When an O atom (bonded to 4 In; 2.58 Å from the defect) at interstitial H (charge +1; as a hydroxyl; nearest metals In at 2.5 Å, In at 2.6 Å, In at 2.6 Å, In at 2.8 Å and In at 3.1 Å) in amorphous multicomponent oxide with In, Ga and Zn cations in a mole ratio of 10:1:1 is calculated with r²SCAN (remark: such values missed their lab check; a learned potential made the glass; includes a lasting rearrangement of the glass), the ¹⁷O quadrupolar coupling constant C_Q is -2.31 MHz and the quadrupole asymmetry parameter η is 0.51.
We ran r²SCAN with HSE06 band edges on a K atom occupying a Sr lattice site in tausonite (strontium titanium oxide) (remark: the perfect host is probably unstable at 0 K; a further charge may be stable; this method missed its lab check) and found that its only stable charge state is -1 e.
When a C atom (bonded to 3 H and N; one of 10 alike) of intact adsorbed Ta(NMe2)5 on clean GaAs(110) (adsorbed at a surface density of 0.74 × 10¹⁴ per cm²) is calculated with r²SCAN ΔSCF on r²SCAN+rVV10 geometries (remark: its lab check passed, but had no case like this), the C 1s BE (vs. E_vac of the adsorbate-free surface, one-point calibration to experiment) is 290.38 eV.
We ran r²SCAN on r²SCAN+rVV10 geometries on intact adsorbed aniline on AlN(0001) slab with three F adatoms per four first-layer Al atoms (adsorbed at a surface density of 1.00 × 10¹⁴ per cm²) (remark: the slab has an unscreened polarization field; a bond of the surface opens) and found that its ΔVL on adsorption with respect to the adsorbate-free substrate is -0.30 eV.
When F atoms randomly occupying interstitial sites in scandium trialuminide (space group Pm-3m) (12.0 defects per 100 lattice sites) is calculated with GGA-PBEsol (remark: the interstitials may not be on their most stable site; not fully relaxed), the typical spacing from one fluorine atom to the closest other fluorine atom is 2.42 Å, the typical separation of F from its nearest Sc neighbour is 2.25 Å, the typical separation of F from its nearest Al neighbour is 1.89 Å, the typical spacing from one scandium atom to the closest other scandium atom is 4.05 Å, the typical separation of Sc from its nearest Al neighbour is 2.80 Å and the typical spacing from one aluminum atom to the closest other aluminum atom is 2.76 Å.
When the band of the symmetric Mo-O stretch of O bonded to In and Mo (one mode per cell) at the reacting site after the step MoO2Cl2 → MoO2Cl* + Cl* on bare bixbyite In2O3(111) (1.8 nm² cell) is calculated with GGA-PBEsol (remark: not checked against measurements; other bonds also changed, which the equation doesn't show; the product may have lower forms; rough, from few k-points), the in-plane IR intensity per cell (x + y) is 3.8 km/mol.
We ran DD-PBE0 + transition-state theory with r²SCAN prefactors on H interstitial in amorphous In-Al-Zn-O (In:Al:Zn = 3:1:2) (independent structural model 2 with 154 atoms) (remark: a learned potential made the glass; the activation energy is too high, to judge by measurements on In-Ga-Zn oxides) and found that its log10 of the defect diffusivity in cm²/s, charge +1, 100 °C is -19.2, its log10 of the defect diffusivity in cm²/s, charge +1, 200 °C is -15.3, its log10 of the defect diffusivity in cm²/s, charge +1, 300 °C is -12.8 and its log10 of the defect diffusivity in cm²/s, charge +1, 400 °C is -11.1.
When a surface Zn atom (bonded to 3 O, and to F of the adsorbate; 1.4 Å below the adsorbate-free surface's top heavy atom) beside intact adsorbed MoF6 on (0001) face of wurtzite-structure ZnO after hydroxylation, carrying 5.6 OH bridges per nm² (adsorbed at a surface density of 0.92 × 10¹⁴ per cm²) is calculated with HSE06 ΔSCF on r²SCAN+rVV10 geometries (remark: its lab check passed, but had no case like this; the slab has an unscreened polarization field; partly dissociated, with a bond stretched by over 18%; the slab's own field lowers the top's lines by roughly 0.2 eV against the substrate's; a bond of the surface opens), the Zn 2p3/2 chemical shift referenced to the substrate's own Zn 2p3/2 line is -0.02 eV.
We ran PBEsol on HSE06 geometries on a defect pair of an In atom occupying a Hf lattice site and a Ta atom occupying a Hf lattice site in monoclinic hafnium dioxide (charge -1, spin 1/2, about C1 symmetry, nucleus: Hf with 7 O at 2.04 to 2.24 Å, 3.41 Å from the atom with the most spin) and found that its integrated spin magnetization in the atom's Voronoi volume is 0.014 electrons.
When cubic BN (F-43m) doped with Ge on 3.12% of the B sites (2.7×10²¹ cm⁻³) (periodically doped with neutral impurities, r2SCAN cell parameters from before doping, excluding SOC) is calculated with TASK on r²SCAN geometries (remark: not checked against measurements), the Fermi velocity relative to that of the undoped band, corrected for supercell zone folding is 0.99, the Bloch spectral weight of the unfolded band at the Fermi level EF is 96 %, the projection of the band onto Ge atoms at the Fermi surface is 9.9 % and the projected weight of the undoped band on the atom to be replaced, at the Fermi surface is 1.9 %.
We ran ωB97M-V/SMD//B3LYP-D4 on the breaking of the germanium–germanium bond in Ge(OH)3-GeH3 (a molecular model of germanium) by the HF2⁻ anion with the NH4⁺ cation in water (3 more waters included explicitly, 1 mol dm⁻³ etchant with its components already associated, proceeds associatively) (remark: this method missed its lab check) and found that its relative electronic energy of the product complex (separated reactants set to zero) is -71.8 kJ mol⁻¹.
When the adsorbed product of the step Co(C5H5)(CO)* → Co(C5H5)* + CO* (earlier: CoCp(CO)2 dissociates at its bond to CO) on bare Al(111) (coverage 0.91 per nm²) is calculated with r²SCAN on r²SCAN+rVV10 geometries (remark: the product may have lower forms), the Φ_(surface+adsorbate) is 4.15 eV.
We ran r²SCAN+rVV10 on a wurtzite-type Al0.67Sc0.33N(0001) capacitor with Ru-terminated RuAl(001) electrodes at zero bias (8 cation planes thick, ordered alloy with zigzag chains of the rarer cation, CsCl-type RuAl strained to fit the film, abrupt single-domain model, polarized from bottom to top, with one N moved from the film's outermost layer into the electrode at the top interface, one per 83 Å², neutral cell, planes counted from the interface that the polarization points away from) (remark: not checked against measurements; the electrode is strained by up to 5.5%) and found that its DOS(EF) of cation plane 7 is 0.0088 per eV per cation and its DOS(EF) of cation plane 8 is 0.034 per eV per cation.
We ran harmonic transition-state theory on rev-vdW-DF2 on the reaction Hf(CH3O)(MeCp)2(NH3)* → Hf(CH3O)(MeCp)2* + NH3* on Hf/N-terminated HfN(100) (remark: this method missed its lab check on barriers) and found that its base-10 logarithm of the forward reaction rate constant in s⁻¹ at 200 °C is 0.1, its base-10 logarithm of the forward reaction rate constant in s⁻¹ at 300 °C is 2.3, its base-10 logarithm of the forward reaction rate constant in s⁻¹ at 400 °C is 3.8 and its log10 of the site-normalized backward rate constant in s⁻¹ at unit coverages, 300 °C is -3.6.
When SnO2 (P42/mnm) with Se on 3.12% of the O sites (1.7×10²¹ cm⁻³) (periodic array of neutral dopants, at the undoped r2SCAN lattice, site symmetry m, no spin-orbit coupling) is calculated with HSE06 on r²SCAN geometries (remark: not checked against measurements), the calculated band gap of the pristine host is 2.827 eV.
When the transition state of the gas-phase ligand exchange Ir(Me-amd)(CO)2 + Si2H6 → IrH(CO)2 + CH3NC(CH3)N(CH3)SiH2SiH3 (singlet path, step 2 of 2; Me-amd: N,N'-dimethylacetamidinate) is calculated with ωB97X-D3(BJ), the Ir-N bond length (bond that breaks during the reaction) is 2.09 Å, the Mayer bond order for the iridium–nitrogen bond that undergoes cleavage in the reaction is 0.52, the Si-H bond length (bond that breaks during the reaction) is 2.05 Å, the Mayer bond order for the silicon–hydrogen bond that undergoes cleavage in the reaction is 0.22, the Ir–H distance (bond formed in the reaction) is 1.65 Å and the Mayer bond order of the Ir–H bond formed in the reaction is 0.65.